With PBEsol, we obtain for Ga,P co-doped antipolar orthorhombic Pbca Hf₀.₅Zr₀.₅O₂ with 9.38% Ga and 9.38% P on the cation sites (fully relaxed, single Hf₁₃Zr₁₃Ga₃P₃O₆₄ SQS) (remark: not checked against measurements) a pseudocubic lattice parameter, shortest axis of 4.975 angstrom, an intermediate edge length of the pseudocubic cell of 5.104 angstrom and a longest pseudocubic lattice parameter of 5.209 angstrom. Calculations on an As dangling bond (backed by two Ga and one In) with O in place of the As near the interface of Al2O3 on In0.5Ga0.5As(110) (lower In₀.₅Ga₀.₅As (110) face against Al₂O₃, interface 2, 1.0 Å into In₀.₅Ga₀.₅As) with HISS (remark: one site in one model; the defect moves or rebonds away from this site; not checked against measurements) yield a passivation reaction energy (negative if exothermic) exchanging atoms with O2 molecules and grey As (Fermi level at mid-gap of In0.5Ga0.5As) of -1.81 eV.